When Ti3Bi on a-HfO2 is calculated with r²SCAN with HSE06 band edges (remark: a learned potential made the glass; doubtful), the p-type Schottky barrier is 4.45 eV.
We ran r²SCAN with HSE06 band edges on LaRu2 on 6H-SiC(000-1) (remark: this method failed its lab check) and found that its n-type Schottky barrier is 1.29 eV and its p-type Schottky barrier is 1.62 eV.
When the TiC/GaP (001) interface is calculated with r²SCAN with HSE06 band edges (remark: this method failed a lab check: a barrier's change between two contacts on one III–V crystal; this method failed a lab check: a barrier's change between two nitrides or other such compounds on Si or Ge), the n-type Schottky barrier is 0.96 eV and the p-type Schottky barrier is 1.27 eV.
When the Be-on-Al or Be-on-Ga substitutional defect at the interface of Al0.5Ga0.5As on (001) GaAs (1.56×10¹⁴/cm²) is calculated with DFT-HSE06, the relative energy (Ga site in bulk-like GaAs vs. main interface site) is -0.03 eV, the ΔE vs. main interface site (Ga site, GaAs atomic layer 4) is 0.00 eV, the energy change on moving the impurity from the main interface site to the Ga site in the second atomic layer of GaAs is 0.04 eV and the relative energy (Al site in bulk-like Al0.5Ga0.5As vs. main interface site) is 0.15 eV.
When Fm-3m Ir(100) on Fd-3m LaMg2(100) is calculated with r²SCAN+rVV10, the ideal work of separation is 4.51 J m-2, the minimum distance across the interface d_min is 2.60 Å and the contact potential difference (CPD) is 2.49 eV.
When a Sr (111) coating on Ta2O5 (100) is calculated with r²SCAN+rVV10 with HSE06 band edges, the n-type Schottky barrier is 0.43 eV.
We ran DFT-HSE06 on P-doped PtGe2(100)/Ge(001) interface (P on Ge site) (1.55×10¹⁴/cm²) (remark: the contact is strongly strained; the reference site may not be converged; a lone dopant may differ; an idealized interface; the same calculation in r2SCAN failed its lab check) and found that its solute segregation energy ΔE_seg referenced to a bulk-like site in Ge is -1.17 eV, its segregation energy from bulk PtGe2 is -0.24 eV and its transfer energy from bulk Ge to bulk PtGe2 is -0.94 eV.
We ran r²SCAN+rVV10 on Imma MgB7(010) on Cmc21 BaZnF4(010) and found that its ideal work of separation is 1.24 J m-2, its minimum distance across the interface d_min is 1.94 Å and its interface dipole Δ is 1.12 eV.
We ran r²SCAN+rVV10 on Sr3V2O8 (01-15) (R-3m)/C (100) (Fd-3m) and found that its minimum distance across the interface d_min is 1.37 Å.
When NdN (100) (Fm-3m) on a ScF3 (100) (Pm-3m) substrate is calculated with r²SCAN+rVV10 with HSE06 band edges (remark: 4f levels left out), the hole barrier from NdN into ScF3 is 7.64 eV and the electron barrier from ScF3 into NdN is -0.65 eV.
When LiCl (100) (Fm-3m) on an In2O3 (100) (Ia-3) substrate is calculated with r²SCAN+rVV10 with HSE06 band edges, the hole barrier from LiCl into In2O3 is 0.04 eV and the electron barrier from In2O3 into LiCl is 5.33 eV.
When the a-Al2Si2O7/InP interface is calculated with dielectric-dependent PBE0 (remark: a learned potential made the glass; this method failed its lab check), the calculated band-gap energy of the gate insulator is 8.555 eV.
When Ir3Si (001) (I4/mcm)/Nb3Au (100) (Pm-3n) is calculated with r²SCAN+rVV10, the ideal work of separation is 5.60 J m-2, the minimum distance across the interface d_min is 2.56 Å and the contact potential difference (CPD) is 0.80 eV.
In experiments on C on SiC (4H), the Schottky barrier for holes is 2.7 eV (graphite multilayer contact, solid state graphitization). In experiments on C on SiC (6H), the Schottky barrier for electrons is 0.35 eV (Si-face, monolayer graphene contact, CVD). When SiC (110) (F-43m) with a C (0001) (P63/mmc) overlayer is calculated with r²SCAN+rVV10 with HSE06 band edges (remark: this method failed a lab check: a barrier's change between two metals on one substrate), the n-type Schottky barrier is 0.67 eV and the p-type Schottky barrier is 1.56 eV.
We ran r²SCAN+rVV10 on Cr(110) on YPO4(100) (zircon structure) (remark: this method failed a lab check: a work of adhesion's change between two substrates) and found that its ideal work of separation is 1.16 J m-2, its Wad (capped at 2γ_metal) is 1.16 J m-2 and its wetting angle is 129 °.
We ran r²SCAN+rVV10 on Cmcm YGe(001) on P63mc GaN(10-10) (remark: this method failed a lab check: work of separation) and found that its ideal work of separation is 2.44 J m-2.